r²SCAN+rVV10 predicts that a free-standing (011) film of 8 cation layers cut from polar orthorhombic (Pca21) Hf0.5Zr0.5O2 (polar axis c, Hf and Zr in alternate planes, with 2 H2O taken up on each face and 1 × (H⁺ taken off on the positive face and H⁺ added on the negative face) per 37 Å² cell) (remark: not checked against measurements) has a mean bond length in cation plane 1 from the P+ surface of 2.080 Å, a mean bond length in cation plane 2 from the P+ surface of 2.143 Å, a mean bond length in cation plane 3 from the P+ surface of 2.140 Å, a mean bond length in cation plane 4 from the P+ surface of 2.139 Å, a mean bond length in cation plane 5 from the P+ surface of 2.139 Å and a mean bond length in cation plane 6 from the P+ surface of 2.141 Å.
r²SCAN+rVV10 gives a free-standing (100) slab of polar orthorhombic (Pca21) ZrO2 with 12 cation layers (polar axis: c, adsorbates: none) (remark: not checked against measurements) a ⟨d_bond⟩ in cation layer 1 from the surface (both faces averaged) of 2.058 Å, a ⟨d_bond⟩ in cation layer 2 from the surface (both faces averaged) of 2.123 Å, a ⟨d_bond⟩ in cation layer 3 from the surface (both faces averaged) of 2.140 Å, a ⟨d_bond⟩ in cation layer 4 from the surface (both faces averaged) of 2.144 Å, a ⟨d_bond⟩ in cation layer 5 from the surface (both faces averaged) of 2.146 Å and a ⟨d_bond⟩ in cation layer 6 from the surface (both faces averaged) of 2.147 Å.
r²SCAN+rVV10 predicts that a free-standing (100) slab of polar orthorhombic (Pca21) HfO2 with 4 cation layers (polar axis: c, adsorbates: none) (remark: not checked against measurements) has a ⟨d_bond⟩ in cation layer 1 from the surface (both faces averaged) of 2.039 Å and a ⟨d_bond⟩ in cation layer 2 from the surface (both faces averaged) of 2.092 Å.